Computed values

PBEsol ΔSCF on r2SCAN+rVV10 geometries gives a surface Al atom (bonded to 3 O, and to N of the adsorbate; 0.3 Å above the adsorbate-free surface's top heavy atom; one of 3 alike) beside intact adsorbed Zr(NEtMe)4 on clean α-Al2O3(0001) (coverage 0.73 per nm²) (remark: its lab check passed, but had no case like this) a ΔBE(Al 2p3/2) vs. the substrate peak of -0.59 eV. HSE06 ΔSCF on r2SCAN+rVV10 geometries predicts that an Al atom (bonded to 3 C, and to 2 O of the surface) of intact adsorbed AlMe3 on surface-hydroxylated m-HfO2(-111) (2.3 OH_t and 2.3 OH_br per nm²) (coverage 0.76 per nm²) (remark: not checked against measurements) has an EB(Al 2p3/2) − EB(Al 2p3/2, Al bonded to 3 C in gaseous AlMe3) of -1.08 eV. PBEsol ΔSCF on r2SCAN+rVV10 geometries gives a surface Al atom (bonded to 6 Ni and 4 Al, and to Cl of the adsorbate; level with the adsorbate-free surface's top heavy atom; one of 4 alike) beside reacted Cl2 (split into 2 × Cl (on Al and Ni)) on clean NiAl(110) (coverage 1.08 per nm²) (remark: its lab check passed, but had no case like this; other products may be lower) a ΔBE(Al 2p3/2) vs. the substrate peak of 0.20 eV. r2SCAN ΔSCF on r2SCAN+rVV10 geometries predicts that an Al atom (bonded to 3 C, and to O of the surface) of intact adsorbed AlMe3 on clean MgO(100) (coverage 0.71 per nm²) (remark: not checked against measurements) has an EB(Al 2p3/2) − EB(Al 2p3/2, Al bonded to 3 C in gaseous AlMe3) of -2.46 eV, an initial-state part of the Al 2p3/2 shift (relative to Al bonded to 3 C in gaseous AlMe3) of -1.22 eV and a final-state (screening) part of the Al 2p3/2 shift (relative to Al bonded to 3 C in gaseous AlMe3) of -1.24 eV. r2SCAN ΔSCF on r2SCAN+rVV10 geometries predicts that an Al atom (bonded to 3 Cl, and to O of the surface) of intact adsorbed AlCl3 on dried amorphous SiO2 surface with strained, exposed Si and a free OH density of 1.4 nm⁻² (coverage 0.69 per nm²) (remark: not checked against measurements; one small patch, and a learned potential made the glass; the surface is metastable, as it has a lower form; at best metastable, as a reacted form is lower) has a shift in Al 2p3/2 core ionisation energy relative to aluminum attached to 3 Cl in AlCl3 gas of -1.79 eV, an initial-state contribution to the Al 2p3/2 core-level shift relative to Al bonded to 3 Cl in gas-phase AlCl3 of -1.02 eV and an Al 2p3/2 core-level shift minus its initial-state part, relative to Al bonded to 3 Cl in gas-phase AlCl3 of -0.77 eV. PBEsol ΔSCF on r2SCAN+rVV10 geometries predicts that an Al atom (in C4H10Al; bonded to 2 C, and to Ge of the surface) of reacted AlEt3 (split into C4H10Al (on Ge) and C2H5 (on Si)) on Si0.5Ge0.5(100)-(2×1), with one H on each dimer atom (coverage 0.82 per nm²) (remark: not checked against measurements; one random arrangement of the alloy; other products may be lower) has an Al 2p3/2 binding energy shift with respect to Al bound to 3 C in gas-phase triethylaluminum of -1.03 eV. PBEsol ΔSCF on r2SCAN+rVV10 geometries gives a surface Al atom (bonded to 6 Ru and 4 Al, and to Cl of the adsorbate; level with the adsorbate-free surface's top heavy atom) beside reacted TiCl4 (split into Cl3Ti (on Al and Ru) and Cl (on Al and Ru)) on clean RuAl(110) (coverage 1.00 per nm²) (remark: its lab check passed, but had no case like this; other products may be lower) a ΔBE(Al 2p3/2) vs. the substrate peak of 0.77 eV. PBEsol ΔSCF on r2SCAN+rVV10 geometries gives an Al atom (bonded to 2 C and Cl, and to N of the surface) of intact adsorbed AlMe2Cl on clean AlN(10-10) (coverage 1.08 per nm²) (remark: its lab check passed, but had no case like this; at best metastable, as a reacted form is lower) a ΔBE(Al 2p3/2) vs. the substrate peak of 1.88 eV. HSE06 ΔSCF on r2SCAN+rVV10 geometries predicts that an Al atom (in C2H6Al; bonded to 2 C, and to 2 Si of the surface) of reacted AlMe3 (split into C2H6Al (on Si) and CH3 (on Si)) on bare Si(100) slab with p(2×2) dimer buckling (coverage 0.85 per nm²) (remark: not checked against measurements; other products may be lower) has an EB(Al 2p3/2) − EB(Al 2p3/2, Al bonded to 3 C in gaseous AlMe3) of -2.07 eV.